Computed values

Mg2CdZn3O6 (magnesium cadmium zinc oxide) (space group Cm)
functional: r2SCAN meta-GGA
shortest Cd–neighbor distance in the first coordination shell: 2.157 Å
longest center-to-vertex distance in the Cd coordination polyhedron: 2.174 Å